Calculated properties

Formula	Space group	System	Theory	Remark	Result
RuCu8	I4/mmm	-	MACE-MPA-0 (machine-learned potential)	-	atomic volume 12.3 A^3/atom
Co2 Nb2 Rh1	P4/mbm, #127	neutral vacant cobalt site, 30-atom cell	TM	-	D(E) averaged from about 0.4 eV below to about 0.4 eV above E_F 0.912 states/eV per atom
In1 La12 Sn3	P4/mmm, #123	neutral oxygen interstitial, 32-atom cell	r2SCAN	-	largest displacement of a host atom 0.254 Å
P1 Sc3 Te1	P2_1/m, #11	-	r2SCAN	-	atomic volume 21.8 A^3/atom
KNaZnO2	C2/c	(110) surface, 9.7 Å film	SCAN+rVV10	doubtful: it includes the strain energy of another functional's geometry	γ_surf 0.74 J m⁻²
Ge2 Hf1 O8 Ti1	Imm2, #44	neutral hydrogen interstitial, 24-atom cell, from the pure elements	HSE06	doubtful: it includes the strain energy of another functional's geometry	ΔE_f 0.48 eV
MgLa2Pt3Sn4	P-4m2	-	PBEsol	-	D(E) averaged from about 0.4 eV below to about 0.4 eV above E_F 0.408 states/eV per atom
LiCaAs	-	(001) film, about 8 Å thick, with Sr for the outermost Ca	SOGGA	-	calculated direct band gap 0.420 eV
Hf3 Se4 Ta1 Te4	Cm, #8	2D sheet, 2 layers	r2SCAN+D3(BJ)	-	calculated bandgap energy 0.00 eV
Al3 Pd1 Rh2 Zr3	P31m, #157	-	r2SCAN-L	-	D(E) averaged from about 0.4 eV below to about 0.4 eV above E_F 0.487 states/eV per atom
As3 Mg2 P1 Sn2	C2, #5	substitutional sulfur on the phosphorus site, 1 in 4	PET-OMat-S (machine-learned potential)	-	substitutional energy -0.69 eV
TiTa2NbC4	P4/mmm	neutral Ti-on-Ta antisite, 32-atom cell	HSE06	-	D(E) averaged from about 0.4 eV below to about 0.4 eV above E_F 0.256 states/eV per atom
Hf2ZrNi	Pnma	(100) surface, 8.8 Å film	WC	-	D(E) averaged from about 0.2 eV below to about 0.2 eV above E_F 1.083 states/eV per atom
Al1 Ir1 Ru1 Ti1	F-43m, #216	(110) face, 6.4 Å film	PBEsol	-	vacuum work function 4.70 eV
Ga1 Mn1 Ni1 Rh1	F-43m, #216	(110) face, 8.3 Å film	PBEsol	-	D(E) averaged from about 0.2 eV below to about 0.2 eV above E_F 0.560 states/eV per atom; spin polarisation near the Fermi level 2.08 %; max. atomic spin moment m_s 3.801 μ_B
V5BGe3	P63/mcm	C substituting for B, 1 in 4	PBEsol	-	substitutional energy 0.35 eV
Pb6 S3 Se4 Sn1	P1, #1	neutral vacant lead site (site 2 of 6), 28-atom cell, from the pure elements	MS-PBEl	doubtful: it includes the strain energy of another functional's geometry	ΔE_f 1.01 eV
La4PtSeS2	P2/m	neutral S vacancy (site 1 of 2), 32-atom cell, from the pure elements	HSE06	doubtful: it includes the strain energy of another functional's geometry	ΔE_f 5.12 eV
Ir2 Mo1	I4_1/amd, #141	(101) face, 7.6 Å film	HSE06	doubtful: it includes the strain energy of another functional's geometry	γ_surf 3.60 J m⁻²
Al5 Ir1	I4/mcm, #140	neutral iridium self-interstitial, 48-atom cell	HSE06	-	D(E) averaged from about 0.4 eV below to about 0.4 eV above E_F 0.213 states/eV per atom
Ag1 Ba1 Bi1	P6_3/mmc, #194	substitutional calcium on the barium site, 1 in 8	WC	-	substitutional energy 0.67 eV
chalcopyrite cadmium germanium diarsenide	I-42d, #122	substitutional bismuth on the germanium site, 1 in 10	rev-vdW-DF2	-	substitutional energy 1.10 eV
Mo1 Se1 Te3 W1	-	2D sheet	HSE06	-	calculated widest DOS gap near the Fermi level E_F 1.567 eV; calculated energy gap between occupied and unoccupied states 1.567 eV
Ag1 Ga1 La1 Sc1	F-43m, #216	(110) face, 12.6 Å film	HSE06	-	vacuum work function 3.18 eV